DFT results

Cr3Pt5 (P4/mmm), on the lattice of V3Pt5
functional: r2SCAN
elastic stiffness c13: 159.9 GPa
elastic stiffness c33: 323.8 GPa
elastic stiffness c44: 90.48 GPa
largest single-site spin moment (m_max): 2.955 μ_B
Poisson's ratio (Voigt–Reuss–Hill average): 0.315
speed of sound (longitudinal, polycrystalline): 4.657 km s⁻¹

MgNdNi₂P₂ (P-3m1, no. 164)
functional: HSE06
mean density of states in a window of roughly ±0.2 eV centred on EF: 0.316 states/eV per atom
spin polarization ratio near the Fermi energy: -2.85 %
largest single-site spin moment (m_max): 3.019 μ_B

Cs2Rb2AgAuP2 (C2)
functional: PBEsol+D3(BJ)
computed Eg (direct): 0.965 eV

HfCo₂Sn (P4₂/mmc, no. 131), AFM stacking of FM (100) layers
functional: PBEsol
remark: doubtful
magnetic moment: 0.00 Bohr magnetons per atom
experimental value: HfCo2Sn (Fm-3m): saturation moment per atom = 0.388 μB (at 4.2 or 5 K)